DFT results

Within PBEsol, the Co-Ag compound CoAg (R$\bar{3}$m) (AFM stacking of FM (0001) layers) is found to have an average DOS within approximately ±0.4 eV of the Fermi level of 1.210 states/eV per atom, a largest single-site spin moment (m$_{max}$) of 1.736 μB and an energy difference ΔE relative to the calculation started from ferromagnetic (FM) order of 31.63 meV per Co atom.